DFT results

formula, space group, theory, result
Ba3Pd7B2, R-3m, r²SCAN, perceptual lightness L* 72; CIE a* 2; color parameter b* -2; metric chroma C*ab 3
Ag2MgMnCl6 (silver magnesium manganese chloride), R3, r²SCAN+U, energy above the ground-state hull 26 meV/atom; density ρ 3.81 g/cm³
NiO6RhTe, P4_2nm, r²SCAN+U, bulk modulus K 213 GPa
V12FeSn3 intermetallic, Pmmm, r²SCAN, V 3d PDOS at EF (states/eV/V atom) 1.15; Fe 3d PDOS at EF (states/eV/Fe atom) 0.79; Sn 5s PDOS at EF (states/eV/Sn atom) 0.014; Sn 5p PDOS at EF (states/eV/Sn atom) 0.14